{"compound": "P-3m1 ZrS2(0001) covered by Fm-3m Al(111)", "method": "r2SCAN+rVV10", "remark": "this method failed a lab check: work of separation", "interfacial work of separation [J/m^2]": 0.594}
{"compound": "Ga3Ti on amorphous SiO2", "method": "r2SCAN with HSE06 band edges", "remark": "a learned potential made the glass; doubtful", "hole injection barrier [eV]": 4.98}
{"compound": "Pnma NdScO3(001) on top of Pm-3m RbAu(110)", "method": "r2SCAN+rVV10 with HSE06 band edges", "remark": "4f levels left out", "valence-band edge of NdScO3 above that of RbAu [eV]": -2.49, "conduction-band edge of NdScO3 above that of RbAu [eV]": 3.45}
{"compound": "P6_3/mmc Co(0001) on top of P-3m1 BaMg2P2(0001), fit 2", "method": "r2SCAN+rVV10 with HSE06 band edges", "remark": "this method failed a lab check: a barrier's change between two metals on one substrate", "electron injection barrier [eV]": 0.0446, "hole injection barrier [eV]": 1.71}
{"compound": "a-Al0.8Hf0.2O1.6/4H-SiC", "method": "dielectric-dependent PBE0", "remark": "a learned potential made the glass", "theoretical E_g (insulator) [eV]": 7.08}
{"compound": "R-3m CdCN2(11-20) covered by Pmc2_1 AlInN2(100) [wurtzite (11-20)]", "method": "r2SCAN+rVV10", "interfacial work of separation [J/m^2]": 1.53, "shortest nearest-neighbour distance across the interface [Å]": 2.02, "dipole potential step across the interface [eV]": 2.18}
{"compound": "F-43m ZnSe(110) covered by Cmc2_1 Bi2SiO5(100)", "method": "r2SCAN+rVV10", "interfacial work of separation [J/m^2]": 0.981, "shortest nearest-neighbour distance across the interface [Å]": 1.94, "dipole potential step across the interface [eV]": -0.564}
{"compound": "P-3m1 CaCd2As2(0001) on top of P6_3/mmc MoS2(0001)", "method": "r2SCAN+rVV10 with HSE06 band edges", "valence-band edge of CaCd2As2 above that of MoS2 [eV]": 1.05, "conduction-band edge of CaCd2As2 above that of MoS2 [eV]": 0.506}